Computed values

When La3SnSb2 in Immm is calculated with r2SCAN+SOC, the average DOS within approximately ±0.2 eV of the Fermi level is 0.546 states/eV per atom.
When a neutral Li vacancy defect in FrLiWO4 (francium lithium tungsten oxide) in No. 82 (periodic cell with 28 atoms) is calculated with HSE12, the calculated width of the largest electronic gap close to E_F is 5.961 eV, the calculated energy of the lowest unoccupied state relative to the highest occupied state is 0.000 eV, the net spin magnetic moment per cell is 1 μB and the max. atomic spin moment m_s is 0.120 μB.
When a (10-10)-oriented surface of Ni6Zn2Ge (nickel zinc germanide) in No. 189 (11.7 Å thick film) is calculated with HSE06 (remark: doubtful: it includes the strain energy of another functional's geometry), the γ_surf is 1.78 J/m2.
When the (10-10) surface of Y3IrNi2Al3 in P-62m (6.0 Å film) is calculated with PBEsol, the average DOS within approximately ±0.2 eV of the Fermi level is 0.766 states/eV per atom.
We ran EAM (force field) on a (0001)-oriented surface of Fe2Co3 intermetallic in No. 166 (12.1 Å thick film) and found that its γ_surf is 2.27 J/m2.
When Al substituting for Ga in LaPdGa in P-6m2 (1 in 12) is calculated with r2SCAN, the substitution energy is 0.34 eV.
We ran LDA on the (11-20) surface of PtB in P-3m1 (9.2 Å film) and found that its electron work function is 5.42 eV.
When a substitutional Ti impurity at the Al site in normal spinel magnesium aluminium oxide (1-in-16 replacement) is calculated with r2SCAN, the lattice constant a is 8.116 Å, the doped-site bond distance d_avg, averaged over the 6 nearest neighbours is 2.036 Å and the ΔV_atom/V_atom is 1.158 %.
When Nb2Ru3Al in P4/mmm is calculated with TM, the average DOS within approximately ±0.4 eV of the Fermi level is 0.793 states/eV per atom.
When a (001) film of RuFeIr3 (about 10 Å thick (on the ordered crystal's own axes)) is calculated with PBEsol+DMFT, the max. long-lived d moment (PM state) is 1.109 μB, the highest instantaneous on-site magnetic moment of the d electrons is 2.148 μB and the mass enhancement m*/m is 1.571.
We ran HSE06 on a (010)-oriented surface of Cs2AuCdO (cesium gold cadmium oxide) in No. 11 (9.7 Å thick film) and found that its CBM depth below vacuum is 1.77 eV.
When Bi3Sb5O4S8 in No. 44 is calculated with r2SCAN+D3(BJ), the calculated band-gap energy is 0.26 eV.